Q: What does r²SCAN give for Si on Al's site next to interstitial H in zinc-blende AlAs (F-43m) (charge 0, C3v symmetry, local vibrational mode: the 2nd highest of 2, a bend or wag of H across its bond to Si, 2-fold degenerate)?
A: The fraction of the mode's kinetic energy localized on the defect's H atom is 0.98.

Task: estimate the r²SCAN result for an Al$_\text{Ge}$-N$_\text{Ge}$ pair in diamond-cubic germanium (No. 227) (at the measured lattice, charge 0, C3v symmetry, local vibrational mode: the 2nd highest of 4, 2-fold degenerate).
Answer: fraction of the mode's kinetic energy localized on the defect's N atom 0.77 and fraction of the mode's kinetic energy localized on the defect's Al atom 0.15

Task: estimate the r²SCAN result for an Y$_\text{Hf}$-H$_\text{i}$ pair in ferroelectric orthorhombic hafnium oxide (charge 0, C1 symmetry, local vibrational mode: the 2nd highest of 2, a bend or wag of H across its bond to O).
Answer: fraction of the mode's kinetic energy localized on the defect's H atom 0.92 and fraction of the mode's kinetic energy on one O atom 0.97 Å from the defect H atom 0.04

Q: What does r²SCAN give for interstitial P in zinc-blende GaP (F-43m) (charge 0, Cs symmetry, local vibrational mode: the 2nd highest of 3 found about its light atoms) (remark: less sure, as it changed much with one k-point; may lie within the host's longitudinal optical band)?
A: The fractional contribution to the mode kinetic energy from a P atom in the neighbourhood of the defect is 0.24, the fraction of the mode's kinetic energy localized on the defect's P atom is 0.17, the proportion of the vibrational mode's kinetic energy localised on one phosphorus atom 2.10 Å from the defect's phosphorus is 0.12 and the fraction of the mode's kinetic energy on a Ga atom 2.22 Å from the defect's P atom is 0.09.

Task: estimate the r²SCAN result for a Sc$_\text{Ga}$-Si$_\text{Ga}$ pair in α-gallium nitride (charge +1, C1 symmetry, local vibrational mode: the 7th highest of 7, in a phonon gap).
Answer: fraction of the mode's kinetic energy localized on the defect's Si atom 0.41, fraction of the mode's kinetic energy on one N atom 1.79 Å from the defect Si atom 0.12, fraction of the mode's kinetic energy on one N atom 1.75 Å from the defect Si atom 0.06, fraction of the mode's kinetic energy on one N atom 1.78 Å from the defect Si atom 0.05, fraction of the mode's kinetic energy on one N atom 1.77 Å from the defect Si atom 0.05 and tilt of the defect Si atom's oscillation direction away from the c-axis 1 °

Task: estimate the r²SCAN result for a Ca$_\text{Y}$-Si$_\text{Y}$ pair in C-type yttrium oxide (charge +1, C1 symmetry, local vibrational mode: the 2nd highest of 4, mainly a stretch of O-Si).
Answer: fraction of the mode's kinetic energy on one O atom 1.68 Å from the defect Si atom 0.42, fraction of the mode's kinetic energy localized on the defect's Si atom 0.39, fraction of the mode's kinetic energy on one O atom 1.67 Å from the defect Si atom 0.07, fraction of the mode's kinetic energy on one O atom 1.69 Å from the defect Si atom 0.06 and tilt of the defect Si atom's oscillation direction away from ⟨110⟩ 21 °

Task: estimate the r²SCAN result for a C$_\text{i}$-O$_\text{i}$ pair in 4H-silicon carbide (No. 186) (4H polytype, charge -1, Cs symmetry, local vibrational mode: the highest of 5 found about its light atoms, mainly a stretch of C-C).
Answer: proportion of the vibrational mode's kinetic energy localised on one carbon atom 1.41 Å from the defect's carbon 0.64, fraction of the mode's kinetic energy localized on the defect's C atom 0.33, fractional contribution to the mode kinetic energy from a Si atom in the neighbourhood of the defect 0.02 and tilt of the defect C atom's oscillation direction away from the c-axis 71 °

Q: What does r²SCAN give for an As$_\text{B}$-H$_\text{i}$ pair in cubic boron arsenide (No. 216) (charge +1, C3v symmetry, local vibrational mode: the highest of 2, mainly a stretch of As-H) (remark: the cell may be too small)?
A: The fraction of the mode's kinetic energy localized on the defect's H atom is 0.99 and the tilt of the defect H atom's oscillation direction away from ⟨111⟩ is 0 °.

Q: What does r²SCAN give for N$_\text{i}$ in carbon (No. 227) (charge 0, C2v symmetry, local vibrational mode: the highest of 2, mainly a stretch of C-N)?
A: The fraction of the mode's kinetic energy on a C atom 1.27 Å from the defect's N atom is 0.52, the fraction of the mode's kinetic energy localized on the defect's N atom is 0.47 and the tilt of the defect N atom's oscillation direction away from ⟨100⟩ is 1 °.

Task: estimate the r²SCAN result for a Be$_\text{In}$-Si$_\text{In}$ pair in zinc-blende indium phosphide (No. 216) (charge 0, Cs symmetry, local vibrational mode: the 2nd highest of 12 found about its light atoms) (remark: further local modes may be missing; the cell may be too small).
Answer: fraction of the mode's kinetic energy localized on the defect's Be atom 0.74, squared amplitude of the normalised mass-weighted eigenvector on a P atom 2.24 Å from the defect Be, larger of 2 such values 0.06, mode KE fraction on one P at 2.24 Å from defect Be (lower of 2 values) 0.06, fraction of the mode's kinetic energy localized on the defect's Si atom 0.05, fraction of the mode's kinetic energy on a P atom 2.33 Å from the defect's Si atom 0.04 and fraction of the mode's kinetic energy on a P atom 2.31 Å from the defect's Be atom 0.03

Task: estimate the r²SCAN result for an Y$_\text{Al}$-N$_\text{i}$ pair in wurtzite aluminum nitride (charge +3, C1 symmetry, local vibrational mode: the 2nd highest of 2) (remark: the structure may be metastable in r2SCAN).
Answer: fraction of the mode's kinetic energy localized on the defect's N atom 0.55, fractional contribution to the kinetic energy of the mode from one nitrogen atom located 1.42 Å from the defect nitrogen 0.19, fractional contribution to the kinetic energy of the mode from one nitrogen atom located 1.25 Å from the defect nitrogen 0.17, fraction of the mode's kinetic energy on one Al atom 1.89 Å from the defect N atom 0.03 and tilt of the defect N atom's oscillation direction away from the c-axis 7 °

Task: estimate the r²SCAN result for Zn on Ga's site next to interstitial Li in zinc-blende GaAs (F-43m) (charge 0, C2v symmetry, local vibrational mode: the highest of 3).
Answer: fraction of the mode's kinetic energy localized on the defect's Li atom 0.88, fraction of the mode's kinetic energy on an As atom 2.47 Å from the defect's Li (larger fraction of 2 such atoms) 0.04, fraction of the mode's kinetic energy on an As atom 2.47 Å from the defect's Li (smaller fraction of 2 such atoms) 0.04 and tilt of the defect Li atom's oscillation direction away from ⟨110⟩ 0 °